DFT results

| Crystal | Symmetry | Method | ρ × λ (worst axis) [×10⁻¹⁶ Ω m²] |
|---|---|---|---|
| Ga1 La1 Sn1 | P3m1 | r2SCAN | 374 |